Simulation summary

We ran SG4 on the neutral point defect Rh_Ti in MgTi2Rh3 (space group P4/mmm) (24-atom host supercell) and found that its density of states within about 0.4 eV of the Fermi level is 0.628 states/eV per atom. When SrCu2O3 (space group Cmmm) is calculated with GGA-PBEsol, the density of states within about 0.4 eV of the Fermi level is 0.300 states/eV per atom. We ran r²SCAN on Ca3Cu7Ga2 (space group C2/m) and found that its density of states within about 0.4 eV of the Fermi level is 0.444 states/eV per atom. We ran r2SCAN+SOC on the neutral point defect V_Rh (6-fold site) in Lu4Rh7Ge6 (space group Im-3m) (34-atom host supercell) and found that its density of states within about 0.4 eV of the Fermi level is 0.461 states/eV per atom. We ran r2SCAN+rVV10 on Zr5V2C2N5 (space group P1) and found that its density of states within about 0.4 eV of the Fermi level is 0.366 states/eV per atom. We ran HSE on Ni substituting for Cu in NaCu3V4O12 (space group Im-3) (1 in 6) and found that its density of states within about 0.4 eV of the Fermi level is 0.117 states/eV per atom, its spin polarisation near the Fermi level is 99.98 %, its net spin moment of the cell is 3 μB and its largest spin moment on one atom is 1.699 μB. When the neutral point defect V_S (site 1 of 3) in Sn4S3Se2Te3 (space group P3m1) (36-atom host supercell) is calculated with HSE06+D3(BJ), the density of states within about 0.4 eV of the Fermi level is 0.147 states/eV per atom. We ran GGA-PBEsol on CaGaSn (space group P6_3/mmc) and found that its density of states within about 0.4 eV of the Fermi level is 0.192 states/eV per atom. When the point defect Au_Pt in LaPt2PdSi2 (space group C2/m) (site fraction 1/8) is calculated with r²SCAN, the density of states within about 0.4 eV of the Fermi level is 0.444 states/eV per atom. We ran vdW-DF-cx on the point defect Pb_Sn (site 2 of 3) in La4GaSn3 (space group Pmm2) (site fraction 1/12) and found that its density of states within about 0.4 eV of the Fermi level is 0.863 states/eV per atom. We ran GGA-PBEsol on Cd substituting for Pd in Sc3Pd2Zn7 (space group C2/m) (1 in 6) and found that its density of states within about 0.4 eV of the Fermi level is 0.731 states/eV per atom. When MgCdB4 (space group Pmmm) is calculated with BLYP, the density of states within about 0.4 eV of the Fermi level is 0.205 states/eV per atom. When the neutral point defect V_Zn in ZrRhZnIn (space group F-43m) (32-atom host supercell) is calculated with r2SCAN+SOC, the density of states within about 0.4 eV of the Fermi level is 0.482 states/eV per atom. When the point defect Y_Ca in CaZnIn5 (space group P4/mmm) (site fraction 1/4) is calculated with GGA-PBEsol, the density of states within about 0.4 eV of the Fermi level is 0.400 states/eV per atom. When ZrV3N4 (space group Pm-3m) is calculated with v2-sregTM, the density of states within about 0.4 eV of the Fermi level is 0.846 states/eV per atom. We ran GGA-PBEsol on Ir substituting for Co (site 1 of 2) in Ti6Co7Al16 (space group Fm-3m) (1 in 7) and found that its density of states within about 0.4 eV of the Fermi level is 0.736 states/eV per atom.